Task: estimate the DFT-r2SCAN result for tetragonal Pd7V(1 0 0) surface in I4/mmm, #139 (thickness t = 3.9 Å).
Answer: density of electronic states g(E) within roughly 0.2 eV on either side of the Fermi level 0.798 states/eV per atom